DFT results

Q: What does r²SCAN give for diffusion of the pair of substitutional S and a vacancy on Rh sites along the Σ3 (111)[1-10] symmetric tilt grain boundary in CsCl-type RhAl (remark: not checked against measurements; a path might leave an antisite behind)?
A: The migration energy barrier in the [11̄0] direction is 1.82 eV, the migration energy barrier in the [112̄] direction is 1.82 eV, the migration barrier along the easiest direction, referenced to bulk is -1.66 eV and the migration barrier in the easiest direction minus the bulk's, plus the segregation energy is -3.73 eV.

Q: What does RPBE//rev-vdW-DF2 give for the reaction MoCp2Cl* → MoCp2* + Cl* on Mo(110) (remark: the barrier may be far too high, as the path may not begin at the reactant's lowest pose)?
A: The energy barrier for the surface reaction from the adsorbed initial state is 0.15 eV.

Task: estimate the r²SCAN+rVV10 result for HF/InP(110) (8.2 molecules nm⁻² adsorbed on the clean surface) (1.47 nm² surface cell) (remark: a rebuilt layer, which a real surface needn't reach).
Answer: mean Bader atomic charge q_B of added F bonded to 2 neighboring In, one or more of them over 0.6 Å higher than the F -0.80 e and average d(F–In) (added F bound to 2 In, one or more of which sit over 0.6 Å above it) 2.168 angstrom

Q: What does CCSD(T)//ωB97X-D3(BJ) give for the gas-phase dissociation TiCl3(NH3) → TiCl3 + NH3 (remark: not checked against measurements; some of this molecule's thresholds have a large triples correction)?
A: The dissociation energy at 0 K is 1.30 eV.